Computed values

We ran PBEsol on HSE06 geometries on a Ru dopant on a Zr site in monoclinic zirconium dioxide (charge -1, spin 1/2, about C1 symmetry, nucleus: Ru with 6 O at 1.99 to 2.23 Å, part of the defect and with the most spin) (remark: not checked against measurements; the sign means little, as η is near 1) and found that its quadrupole coupling eQVzz/h of ¹⁰¹Ru is 128 MHz. When Ru on Sn's site in rutile SnO2 (P42/mnm) (charge +1, spin 3/2, about D2h symmetry, nucleus: Ru with 6 O at 1.95 to 1.98 Å, part of the defect and with the most spin) is calculated with r²SCAN on HSE06 geometries (remark: not checked against measurements), the quadrupole coupling eQVzz/h of ¹⁰¹Ru is 44.9 MHz.